DFT results

[HSE06+D3(BJ)] Sn5GeAs6 (Cm): calculated band gap = 0.56 eV
[TPSS] AlB4N5 (I-4m2, tetragonal): volume = 6.8 Å³ per atom
[DFT-HSE06] Au2In2SnSb (P-4m2, tetragonal): density of states within about 0.2 eV of the Fermi level = 0.353 states/eV per atom
[DFT-r2SCAN] WMo2S5Se (P3m1, trigonal): calculated band gap = 0.59 eV
[DFT-r2SCAN] TaAsO5 (P4/nmm, tetragonal), -1.2% [110] uniaxial strain: static permittivity = 14.4
[DFT-HSE06] Cd6Zn2SSe7 (P3m1, trigonal): mean electron mass = 0.12 electron masses
[DFT-HSE06] MgBe2F6 (P-31m, trigonal): calculated smallest direct gap = 10.99 eV
[DFT-HSE06] BaPtO3 (Cmcm), on the lattice of SrPtO3: calculated band gap = 2.57 eV
[DFT-PBEsol] dhcp palladium, +1.6% strain along [11-20], no Poisson relaxation (remark: without LO-TO splitting): top optical phonon = 223 cm⁻¹
[SevenNet-l3i5 (machine-learned potential)] TiCo4Pt (F-43m, cubic): lowest optical phonon at the zone centre (negative if imaginary) = -89.61 cm⁻¹
[MS1] YTaB4 (P6/mmm, hexagonal), fixed YVB4 cell: density of states within about 0.2 eV of the Fermi level = 0.138 states/eV per atom
[DFT-PBEsol] Ca2RuRhGe2 (P-4m2, tetragonal): density = 5.955 g/cm³, mean distance to the nearest neighbour = 2.658 Å, lattice constant a = 4.221 Å, lattice constant c = 6.721 Å, mean distance from the Ca site to its 8 nearest neighbours = 3.059 Å